Calculations on monoclinic V2HfTe4 [Cm, No. 8] with r2SCAN meta-GGA yield a ⟨dNN⟩ (Hf site, 9-fold coordination) of 3.099 angstrom.